- ZnAu₂SiSe₂S₂ (space group C2), lattice fixed to that of Ag₂ZnSiSe₂S₂: HSE06 (remark: doubtful: this method may have relaxed the cell to another structure than the given one) calculated smallest direct gap 2.649 eV
- RbCsBr₂F₂ (space group I4mm): r2SCAN volume 29.0 Å³/atom
- CoSrO₆I (space group P312): RPA@r2SCAN energy of formation -1.38 eV/atom
- Rb₂CsP (space group Fm3̄m): HSE06 calculated smallest direct gap 1.675 eV
- BiAlCd₂O₆ (space group R3): r2SCAN mean electron mass 0.20 m_e
- orthorhombic ZnSiN₂ (space group Pna2₁), (001) biaxial strain, ε = -0.5%: PBEsol static permittivity 9.6
- GeZr₂S₃Se₃ (space group P3m1), (101̄0) biaxial strain, ε = +1.5%: r2SCAN+rVV10 lowest optical phonon at the zone centre (negative if imaginary) 19.60 cm⁻¹
- PbSnGe₂Te₆ (space group P312), under biaxial strain of +1% in the (0001) plane, other dimensions fixed: r2SCAN+SOC calculated band gap 0.00 eV